formula; case; functional; remark; result
amorphous In-Ga mixed oxide with a molar In-to-Ga ratio of 1:5; "In atom (with a share of the trapped electrons; neighbours O at 2.18, 2.18, 2.23 and 2.42 Å; nearest metal Ga at 2.64 Å; 1.52 Å from the defect) at an O vacancy (charge 0; the missing O was bonded to 1 In and 2 Ga; nearest metals In at 1.5 Å, Ga at 1.8 Å, Ga at 2.5 Å, Ga at 3.4 Å and Ga at 3.7 Å)"; LAK on r2SCAN geometries; "such values missed their lab check, which had only other elements; a learned potential made the glass"; "¹¹⁵In C_Q -199 MHz; quadrupolar asymmetry parameter ηQ 0.64"
amorphous In-Ga oxide (In:Ga = 3:1); "In atom (bonded to 5 O; 3.14 Å from the defect) at interstitial H (charge -1; as a hydroxyl; nearest metals In at 2.5 Å, In at 2.5 Å, In at 2.8 Å, In at 3.0 Å and In at 3.1 Å)"; LAK on r2SCAN geometries; "such values missed their lab check, which had only other elements; a learned potential made the glass; it may ionize in a larger cell; metals trap two of the electrons, and in HSE06 such forms are almost never as stable as charge +1; includes a lasting rearrangement of the glass"; ¹¹⁵In C_Q 288 MHz
amorphous In-Ga-Zn oxide (In:Ga:Zn = 2:2:1); In atom (bonded to 5 O at 2.05 to 2.32 Å), defect-free, quenched sample 4; HSE06 on r2SCAN geometries; "such values missed their lab check, which had only other elements; a learned potential made the glass"; ¹¹⁵In C_Q -298 MHz
In-Ga-Zn oxide (amorphous, 3:1:1 metal atomic ratio); "In atom (bonded to 6 O; 3.57 Å from the defect) at an O vacancy holding one H (charge +1; as H on metal; the missing O was bonded to 2 In and 1 Ga; nearest metals Ga at 1.6 Å, In at 2.2 Å, In at 2.6 Å, In at 3.2 Å and In at 3.6 Å)"; HSE06 on r2SCAN geometries; "such values missed their lab check, which had only other elements; a learned potential made the glass"; ¹¹⁵In C_Q -179 MHz
amorphous In-Zn oxide (In:Zn = 1:1); In atom (bonded to 4 O at 2.04 to 2.21 Å), defect-free, quenched sample 1; r2SCAN with semicore states; "such values missed their lab check, which had only other elements; a learned potential made the glass"; ¹¹⁵In C_Q -333 MHz
In-Ga-Zn oxide (amorphous, 3:1:2 metal atomic ratio); "In atom (bonded to 5 O; 2.66 Å from the defect) at interstitial H (charge +1; as a hydroxyl; nearest metals Zn at 2.4 Å, In at 2.7 Å, In at 2.7 Å, In at 2.7 Å and Ga at 3.4 Å)"; r2SCAN meta-GGA; "such values missed their lab check, which had only other elements; a learned potential made the glass"; "¹¹⁵In C_Q -75 MHz; quadrupolar asymmetry parameter ηQ 0.64"
In-Ga-Zn oxide (amorphous, 5:1:3 metal atomic ratio); In atom (bonded to 6 O at 2.13 to 2.34 Å), defect-free, quenched sample 1; r2SCAN with semicore states; "such values missed their lab check, which had only other elements; a learned potential made the glass"; ¹¹⁵In C_Q -188 MHz
In-Ga-Zn oxide (amorphous, 10:1:1 metal atomic ratio); "In atom (bonded to 6 O; 3.07 Å from the defect) at interstitial H (charge +1; as a hydroxyl; nearest metals In at 2.6 Å, In at 2.6 Å, In at 3.0 Å, In at 3.1 Å and In at 3.2 Å)"; HSE06 on r2SCAN geometries; "such values missed their lab check, which had only other elements; a learned potential made the glass; includes a lasting rearrangement of the glass"; ¹¹⁵In C_Q 160 MHz